Simulation summary

With optB88-vdW, we obtain for a neutral Nb_Ti center in Ti4Nb4Zn (I4/mmm) (27 atoms per supercell, pure elements as reference) (remark: doubtful: it includes the strain energy of another functional's geometry) a defect formation energy of 0.04 eV.

With MACE-MPA-0 (machine-learned potential), we obtain for a neutral Sn vacancy (6-fold site) in Mn3Sn2S2 (R-3m) (28-atom cell, from the pure elements) a defect formation energy of 1.55 eV.

With r2SCAN meta-GGA, we obtain for a neutral V_Li center in K2Li2HfSe4 (C2/m) (27 atoms per supercell, pure elements as reference) a defect formation energy of 3.08 eV.

Calculations on a neutral V_Y center (8-fold site) in Y5Si3 (I4/mcm) (32-atom simulation cell, Y-rich chemical potentials) with PET-OMat-S (machine-learned potential) yield a defect formation energy of 1.74 eV.

Calculations on a neutral V_O center (site 3 of 5) in Lu2Si2O7 (P21/m) (44 atoms per supercell, pure elements as reference) with r2SCAN+rVV10 yield a defect formation energy of 6.00 eV.

Calculations on a neutral V_Te center (site 3 of 5) in Pb4Sn3Se2Te5 (Cm) (42 atoms per supercell, pure elements as reference) with PET-OMat-S (machine-learned potential) yield a defect formation energy of 1.90 eV.

With DFT-LDA, we obtain for a neutral V_Cu center in Ag7Cu (Cmmm) (32-atom simulation cell, Ag-rich chemical potentials) (remark: doubtful: it includes the strain energy of another functional's geometry) a defect formation energy of 1.23 eV.

Calculations on a neutral N_i center in InAl5N3P3 (P3m1) (48 atoms per supercell, pure elements as reference) with r2SCAN-L (remark: doubtful: it includes the strain energy of another functional's geometry) yield a defect formation energy of -0.83 eV.

Calculations on a neutral V_Te center (site 1 of 2) in a sheet of CuAlTe2 (36 atoms per supercell, pure elements as reference) with HSE06 hybrid DFT (remark: doubtful: it includes the strain energy of another functional's geometry) yield a defect formation energy of 1.76 eV.

Calculations on a neutral Ru_Ir center in La2RuIrP2O2 (P-4m2) (32 atoms per supercell, pure elements as reference) with DFT (PBEsol) yield a defect formation energy of -0.16 eV.

Calculations on a neutral Ru_Pt center (site 2 of 5) in RuPt14Pd (P4/mmm) (32 atoms per supercell, pure elements as reference) with PET-MAD-S 1.6 (machine-learned potential) yield a defect formation energy of 0.49 eV.

Calculations on a neutral V_Ba center in NaBaBO3 (C2/m) (48 atoms per supercell, pure elements as reference) with DFT (PBEsol) yield a defect formation energy of 8.34 eV.

Calculations on a neutral V_Ir center in LaIr4B4 (P42/n) (36 atoms per supercell, pure elements as reference) with r2SCAN meta-GGA yield a defect formation energy of 2.51 eV.

Calculations on a neutral V_Rh center in SrRh2SiGe (I4mm) (25 atoms per supercell, pure elements as reference) with AM05 (remark: doubtful: it includes the strain energy of another functional's geometry) yield a defect formation energy of 2.47 eV.

Calculations on a neutral V_Zr center (next to 3 C and 3 N) in Hf2Zr3C2N3 (Cm) (30 atoms per supercell, pure elements as reference) with PET-MAD-S 1.6 (machine-learned potential) yield a defect formation energy of 5.42 eV.

Calculations on a neutral V_Co center in ZrCoCu4 (F-43m) (24 atoms per supercell, pure elements as reference) with DFT (PBEsol) yield a defect formation energy of 1.22 eV.

Calculations on a neutral V_S center (next to 1 Ag, 1 Y and 2 Zr) in YAgZrS4 (Imma) (28 atoms per supercell, pure elements as reference) with rMS-RPBEl (remark: doubtful: it includes the strain energy of another functional's geometry) yield a defect formation energy of 2.85 eV.

Calculations on a neutral Mo vacancy (site 3 of 5) in WMo11 (Immm) (24-atom cell, Mo-rich) with PET-OMat-S (machine-learned potential) yield a defect formation energy of 3.01 eV.

Calculations on a neutral V_Hf center (site 3 of 3) in Hf5TiC6 (P4/mmm) (48 atoms per supercell, pure elements as reference) with DFT (PBEsol) yield a defect formation energy of 9.54 eV.

Calculations on a neutral V_Fe center (site 4 of 5) in Fe5Co5PtNi (Imm2) (24 atoms per supercell, pure elements as reference) with r2SCAN meta-GGA yield a defect formation energy of 2.69 eV.

With r2SCAN meta-GGA, we obtain for a neutral V_Co center in TiTaCo2 (P4/mmm) (32 atoms per supercell, pure elements as reference) a defect formation energy of 1.45 eV.

With DFT (PBEsol), we obtain for a neutral V_F center in SrY2F8 (P4/mmm) (33 atoms per supercell, pure elements as reference) a defect formation energy of 6.53 eV.

Calculations on a neutral Al_As center (next to 1 Al and 3 Ga) in Ga3AlN2As2 (Pm) (32 atoms per supercell, pure elements as reference) with rMS-RPBEl (remark: doubtful: it includes the strain energy of another functional's geometry) yield a defect formation energy of 1.33 eV.

With DFT (PBEsol), we obtain for a neutral Co_Ir center (site 1 of 3) in Ir5Co3 (Cmmm) (32-atom simulation cell, Ir-rich chemical potentials) a defect formation energy of -0.19 eV.